Simulation summary

When CdBe2Te3 in Cc is calculated with the RPA on the rivals' mixture (on r2SCAN's orbitals), the ΔE_RPA relative to the competing phase mixture is 33 meV/atom.
We ran the RPA on the rivals' mixture (on r2SCAN's orbitals) on PbHg₃Ti₄O₁₂ in Im-3, No. 204 and found that its ΔE_RPA relative to the competing phase mixture is 24 meV/atom.
When Sc₃Si₅ in P-62m, No. 189 is calculated with the RPA on the rivals' mixture (on r2SCAN's orbitals), the ΔE_RPA relative to the competing phase mixture is 56 meV/atom.
We ran the RPA on the rivals' mixture (on r2SCAN's orbitals) on Sc2Si4O11 in P-1 and found that its ΔE_RPA relative to the competing phase mixture is 32 meV/atom.
When NiO2 in Fd-3m is calculated with the RPA on the rivals' mixture (on r2SCAN's orbitals), the ΔE_RPA relative to the competing phase mixture is 59 meV/atom.
When CuPt-ordered InGaP2 in R3m is calculated with the RPA on the rivals' mixture (on r2SCAN's orbitals), the ΔE_RPA relative to the competing phase mixture is 39 meV/atom.
We ran the RPA on the rivals' mixture (on r2SCAN's orbitals) on BeAl2TiO6 in Pnma and found that its ΔE_RPA relative to the competing phase mixture is 0.0 meV/atom.
We ran the RPA on the rivals' mixture (on r2SCAN's orbitals) on BaCeAs2 in R-3m and found that its ΔE_RPA relative to the competing phase mixture is -45 meV/atom.